{"formula": "aqueous Ge-O scission with HCl as the etching species (GeF3-OSiH3 cluster for SiGe oxide)", "case": "3 extra explicit H2O, [preassociated etchant] = 1 M, associative alternative to the lowest-energy path found", "xc": "PBE0-D3(BJ)/SMD//B3LYP-D4", "remark": "this method missed its lab check; rough, as a constrained structure stands in for a saddle", "Gibbs energy barrier at 25 °C (largest rise from the reactants or any minimum reached first) [kJ/mol]": 36.5}
{"formula": "the aqueous cleavage of the Ge-O bond of Ge(OH)2F-OGe(OH)3 (a cluster model of GeO2) by H3PO4", "case": "3 further explicit waters, etchant at 1 mol/L, associative path", "xc": "PBE0-D3(BJ)/SMD//B3LYP-D4", "remark": "this method missed its lab check", "Gibbs energy barrier at 25 °C (largest rise from the reactants or any minimum reached first) [kJ/mol]": 41.5, "log10 of the Eyring rate per bond in s⁻¹ (25 °C, 1 mol/L of etchant)": 5.5}
{"formula": "reaction in which H2O2 oxidizes the Si-Si bond of the silicon model cluster Si(SiH3)(OH)2-SiH3 in water", "case": "alternative path (not the lowest found) via multi-step oxidation, 3 extra explicit waters, 1 M etchant", "xc": "PBE0-D3(BJ)/SMD//B3LYP-D4", "remark": "this method missed its lab check", "Gibbs energy barrier at 25 °C (largest rise from the reactants or any minimum reached first) [kJ/mol]": 83.8}
{"formula": "splitting of the Si–O linkage of Si(OSiH3)2(NH2)-OSiH3 (a molecular model of silicon oxynitride) by a molecule of H3PO4 in aqueous media", "case": "1 M etchant, 3 more waters treated explicitly, associative channel, distinct from the lowest-lying path found", "xc": "LC-ωPBE-D3(BJ)/SMD//B3LYP-D4", "remark": "this method missed its lab check", "Gibbs energy barrier at 25 °C (largest rise from the reactants or any minimum reached first) [kJ/mol]": 57.6}
{"formula": "aqueous reaction in which the HO2⁻ anion oxidizes the gallium–arsenic bond of the GaAs model cluster Ga(OH)2(H2O)-AsH2", "case": "3 extra explicit H2O, [etchant] = 1 M, multistep oxidation pathway", "xc": "ωB97M-V/SMD//B3LYP-D4", "remark": "this method missed its lab check; leaves out a competing branch in which the oxidant splits; B3LYP-D4 and ωB97M-V disagree, so the saddle may be misplaced; probably too high, as this functional overestimates saddles with a long O-O bond; the metal has fewer neighbors than in many solids, so may react far more easily than its film; the metal may hold too few waters; ωB97M-V's barriers on metals are below measured ones", "Gibbs energy barrier at 25 °C (largest rise from the reactants or any minimum reached first) [kJ/mol]": 101.5, "log10 of the Eyring rate per bond in s⁻¹ (25 °C, 1 mol/L of etchant)": -5.0}
{"formula": "aqueous oxidation of the Ge-Ge bond of GeH2(GeH3)-GeH3 (a cluster model of germanium) by H2O2 with NH3", "case": "3 extra explicit H2O, preassociated etchant at 1 mol/L, concerted oxidation", "xc": "LC-ωPBE-D3(BJ)/SMD//B3LYP-D4", "remark": "this method missed its lab check; ωB97M-V's barriers for Ge and SiGe are far above those from measured etch rates", "Gibbs energy barrier at 25 °C (largest rise from the reactants or any minimum reached first) [kJ/mol]": 172.6, "log10 of the Eyring rate per bond in s⁻¹ (25 °C, 1 mol/L of preassociated etchant)": -17.4}
{"formula": "the aqueous cleavage of the Si-N bond of Si(OH)3-NHBH2 (a cluster model of SiBN) by water (helped by H3PO4)", "case": "3 further explicit waters, etchant at 1 mol/L, direct path with no adduct", "xc": "r2SCAN-D4/SMD//B3LYP-D4", "remark": "this method missed its lab check; ωB97M-V's Si-N barriers are far below those from measured etch rates", "Gibbs energy barrier at 25 °C (largest rise from the reactants or any minimum reached first) [kJ/mol]": 91.7, "log10 of the Eyring rate per bond in s⁻¹ (25 °C, 1 mol/L of etchant)": -3.3}
{"formula": "the aqueous cleavage of the In-As bond of InCl2(H2O)-AsH2 (a cluster model of InAs) by HCl", "case": "3 further explicit waters, etchant at 1 mol/L, its parts already together, a path on which the metal first binds the new group", "xc": "r2SCAN-D4/SMD//B3LYP-D4", "remark": "this method missed its lab check; the metal has fewer neighbors than in many solids, so may react far more easily than its film; the metal may hold too few waters; ωB97M-V's barriers on metals are below measured ones", "Gibbs energy barrier at 25 °C (largest rise from the reactants or any minimum reached first) [kJ/mol]": 45.9, "log10 of the Eyring rate per bond in s⁻¹ (25 °C, 1 mol/L of preassociated etchant)": 4.8}